DFT results

Compound	System	Method	Remark	Result
amorphous SiO2 with 4.1 OH per nm²	C atom (in C4H10O2Si; bonded to 2 H, O and C; one of 2 alike) of the adsorbed product of the step O-H* + O-Si(OEt)3* → (O)2Si(OEt)2* + EtOH (earlier: Si(OEt)4 binds at O-H and loses OEt as EtOH), coverage 0.69 per nm²	HSE06 ΔSCF on r2SCAN+rVV10 geometries	not checked against measurements; one small patch, and a learned potential made the glass; the surface is metastable, as it has a lower form; the product may have lower forms	core-level C 1s binding-energy shift (relative to C bonded to 2 H, O and C in gaseous Si(OEt)4) 0.23 eV
calcium-doped tetragonal HfO2 (space group P42/nmc) with Ca on 6.25% of its cation sites and compensating vacancies on 3.12% of its O sites	lattice-matched to the polar phase's (001) plane under +2% biaxial strain, own minimum-energy orientation, cation disorder from a single Hf30Ca2O62 SQS	r2SCAN+rVV10	not checked against measurements; the tetragonal cell is distorted, and is tetragonal only on average	min(apc, bpc, cpc) 5.025 angstrom; second-longest pseudocubic lattice parameter 5.123 angstrom; long-axis lattice parameter of the pseudocubic cell 5.346 angstrom